Within transition-state theory on optB88-vdW//r2SCAN+rVV10 (no better than guessing on published processes), the initial uptake of HfI4 after the inhibitor trimethoxy(propyl)silane (100 Pa; a full layer wherever it stays) on clean (111) surface of copper in comparison with amorphous SiO₂ bearing 4.1 OH per square nanometer (precursor pressure of 10 Pa) (remark: r2SCAN+rVV10 missed its lab check on sticking probabilities; first steps on ideal surfaces, not a film's selectivity; one patch of a glass that a learned potential made; the reference surface relaxed to a lower form; the slab has a lower form; this approach missed its lab check on selectivity; uptake on Cu(111) may be too high) is found to have a log10(R_Cu(111)/R_SiO₂) for uptake at 150 °C of 0.0, a log10(R_Cu(111)/R_SiO₂) for uptake at 250 °C of 16.9 and a log10(R_Cu(111)/R_SiO₂) for uptake at 350 °C of 14.2.
Within ωB97M(2)//PBE0-D3(BJ), the gas-phase reaction TeMe(NEt2) → TeMe + NEt2 (remark: not checked against measurements; spin-orbit coupling is treated only roughly) is found to have a bond dissociation enthalpy, ΔH_298 of 174.3 kJ mol⁻¹.
Within PBEsol ΔSCF on r2SCAN+rVV10 geometries, a surface Al atom (bonded to 6 Ni and 2 Al, and to N of the adsorbate; 0.3 Å above the adsorbate-free surface's top heavy atom) beside intact adsorbed NMe3 on bare NiAl (110) substrate (surface coverage 1.08 nm⁻²) (remark: its lab check passed, but had no case like this; its calibration, in a metal, may not carry over) is found to have an Al 2p3/2 binding energy (referenced to the Fermi level, calibrated to one measured line) of 72.76 eV.
Within r2SCAN-D4//ωB97X-D3(BJ), the gas-phase dissociative ionization e⁻ + SiF2(OtBu) → SiF(OtBu) + F⁺ + 2 e⁻ (remark: not checked against measurements) is found to have a thermodynamic energy threshold E_thr at 0 K of 22.32 eV.
An O atom (bonded to 1 Ga and 3 Zn at 1.84 to 2.11 Å) in amorphous indium gallium zinc oxide with an atomic ratio of In:Ga:Zn = 2:1:3 (pristine, quenched model 2) was studied in DFT (r2SCAN) (remark: such values missed their lab check; a learned potential made the glass), where its ¹⁷O QCC (C_Q) equals -2.60 MHz and its electric field gradient asymmetry parameter equals 0.68.
CH₂NCCH(ads) on Ru(101̄1) was studied in rev-vdW-DF2 (remark: this method missed its lab check), where its adsorption energy E_ads (negative = bound) equals -4.61 eV and its E_f [CH₄(g)/NH₃(g)/H₂(g) reference] equals 2.64 eV.
The reaction SiH4(g) + H* → SiH3* + H2(g) (exchange with a surface group; the molecule's Si atom gives one of its own H atoms to the leaving group, and takes the surface's) at a surface Si atom on H-terminated Si(001)-(2×1) under +3.0% biaxial strain (cell cross-section 2.51 nm² parallel to the surface) was studied in r2SCAN+rVV10, where its Si–Si distance for the bond formed in the reaction, in the product equals 2.34 Å and its r(Si-H), bond formed, in the product geometry equals 1.49 Å.
A surface W atom (bonded to 10 W, and to 2 C and Mo of the adsorbate; 0.1 Å above the adsorbate-free surface's top heavy atom) beside reacted Mo(CO)6 (split into C5MoO5 (on W) and CO (on W)) on clean W(110) surface (surface coverage 0.88 nm⁻²) was studied in r2SCAN ΔSCF on r2SCAN+rVV10 geometries (remark: its lab check passed, but had no case like this; other products may be lower), where its W 4f7/2 binding energy (referenced to the Fermi level, calibrated to one measured line) equals 31.19 eV, its W 4f7/2 relative binding energy (substrate line set to zero) equals -0.20 eV, its initial-state component of the W 4f7/2 binding energy shift with respect to the substrate line equals -0.09 eV and its W 4f7/2 core-level shift from the substrate line (final-state part only) equals -0.11 eV.
Within ωB97M-V/SMD//B3LYP-D4, the aqueous-phase reaction of OH⁻ with SiH₂F-SiH₃ (Si cluster model) that breaks the Si-Si bond (3 extra explicit H2O, [etchant] = 1 M, associative pathway) (remark: this method missed its lab check) is found to have a G(reactant complex) − G(separated reactants) at 25 °C of 36.1 kJ mol⁻¹, a ΔG of the first intermediate (adduct) vs. separated reactants at 25 °C of -22.1 kJ mol⁻¹, a free energy of the second transition state (Si–Si bond breaking) with respect to the isolated reactants at 25 °C of -4.4 kJ mol⁻¹, a ΔG of the second intermediate vs. separated reactants (bond broken, new group bound to the center, 25 °C) of -12.0 kJ mol⁻¹ and a G(product complex) − G(separated reactants) at 25 °C of -123.4 kJ mol⁻¹.
Within rev-vdW-DF2, the reaction Rh(cyclo[CH2CH2CHCHCH2CHCHCH])(EtCp)* → Rh(EtCp)* + cyclo[CH2CH2CHCHCH2CHCHCH]* on Rh(111) (remark: this method puts whole depositions too far uphill) is found to have a reaction energy for separately adsorbed reactants and products of -0.22 eV.
Mg replacing Hf in monoclinic HfO₂ in P2₁/c (charge -1, spin 1/2, about C1 symmetry, nucleus: Hf with 7 O at 2.04 to 2.23 Å, 2.23 Å from the atom with the most spin) was studied in PBEsol on HSE06 geometries (remark: this charge is never the stable one), where its spin density integrated over the atom's Voronoi cell equals -0.010 electrons.
the reaction [Ru(H₂O)₆]³⁺ + C₃H₆NO₂⁻ ⇌ [Ru(C₃H₆NO₂)(H₂O)₄]²⁺ + 2 H₂O in aqueous solution (ligand, in any protonation state: L-alaninate) was studied in PBE0-D3(BJ)/SMD//B3LYP-D4 with no outer waters (remark: the same calculation in ωB97M-V/SMD missed its lab check; the method's mean absolute error on like measurements is 8.8 log units), where its base-10 logarithm of the binding constant K at 25 °C equals 31.1.